Computed values

rev-vdW-DF2 run on Ti(CH3CH(CH2)O) adsorbed on Si/Ti-terminated C54-TiSi2(131) (axes a < b < c) finished: closest Ti(ads)–Si(surf) contact = 2.53 Å, shortest bond from adsorbate Ti to surface Ti = 2.87 Å, closest O(ads)–Ti(surf) contact = 1.92 Å, longest intra-adsorbate Ti-C bond length = 2.58 Å, intramolecular C–C bond length of the adsorbed species = 1.51 Å, d(Ti–O) in the adsorbate = 1.98 Å